First-principles data

[r²SCAN] PdCu2Be3 [P-3m1], (10-13) surface: surface energy = 1.96 J/m2
[r²SCAN+U+rVV10] Cu1 Mg2 O3 (100) surface [P21/c]: surface energy = 1.34 J/m2
[r²SCAN+rVV10] WCd7As16 [I222], (101) surface (remark: may be polar): surface energy = 0.59 J/m2
[r²SCAN] Be1 Tc1 Ti2 (103) surface [P4/mmm]: surface energy = 2.58 J/m2
[r²SCAN+rVV10] MgCd2Se3 [Cmc21], (010) surface: surface energy = 0.48 J/m2
[r²SCAN] Ni4 Si2 Zr1 (221) surface [P42/mnm], no spin: surface energy = 2.18 J/m2
[r²SCAN] Ba7 Nb2 O12 (11-23) surface [R32] (remark: may be polar): surface energy = 0.73 J/m2
[r²SCAN] Ba1 Pt5 Y4 (100) surface [Pnma]: surface energy = 0.53 J/m2
[r²SCAN] B3 Be1 Zr2 (01-11) surface [R-3]: surface energy = 3.01 J/m2
[PBEsol] Rh3Sn2B [P6/mmm], (10-10) surface: surface energy = 1.53 J/m2
[r²SCAN] Rh2ZrSn [I4/mmm], (112) surface: surface energy = 1.40 J/m2
[r²SCAN] tetragonal BaNi2P4 (321) surface, no spin: surface energy = 0.69 J/m2